{"compound": "hydroxylated monoclinic HfO₂(1̄11) surface carrying 2.3 terminal and 2.3 bridging OH per nm², modified by 0.8 added HCl per nm²", "system": "recoil ejection of Cl from the surface, chlorine at the very top of the slab, attached through 1 Cl–Hf bond, recoiling perpendicularly outward, 0 K, 1.31 nm² cell", "method": "r2SCAN molecular dynamics", "remark": "not checked against measurements", "estimated final outward KE of ejected Cl following a recoil of 6.45 eV [eV]": 0.44, "estimated final outward KE of ejected Cl following a recoil of 7.993 eV [eV]": 1.97}